First-principles data

| Compound | Symmetry | Case | Functional | Remark | Result |
|---|---|---|---|---|---|
| CdB2O4 | Cccm | -0.8% uniaxial strain along [100] | PBEsol | - | elastic strain energy 0.838 meV atom⁻¹; uniaxial tensile stress (negative in compression) -3.585 GPa |
| ordered PbCaI0.5Br3.5 | Cm | - | PET-OMat-S+D3(BJ) (machine-learned potential) | - | compression modulus 14 GPa |
| ordered Zn0.5Hg0.5GeO3 | R3 | - | PBEsol | - | lowest zone-centre optic mode frequency (negative when imaginary) 96.15 cm-1 |
| cinnabar-type CdTe | P3121 | +0.5% uniaxial strain along [1-100] | PBEsol | - | lowest zone-centre optic mode frequency (negative when imaginary) 15.39 cm-1 |
| InGeSbSe4 | R3m | applied [11-20]–[0001] shear of +6.75% | HSE06 | - | theoretical energy gap 0.22 eV |
| LaMoO4 | C2/c | - | PBEsol | - | DOS within ~0.4 eV of E_F 0.362 states/eV per atom; DOS spin polarization near E_F 62.80 %; G_H 56.83 GPa; E_VRH 150.2 GPa; largest local spin magnetic moment μ_spin 0.487 μB; polycrystalline Poisson's ratio ν (Hill average) 0.322 |
| Co2In3 | P-3m1 | - | PBEsol | without LO-TO splitting | ω_max(Γ) 230 cm-1 |
| Pb2SnMgSe4 | Pm | - | vdW-DF | doubtful | harmonic mean of the directional hole effective masses 0.488 m_e |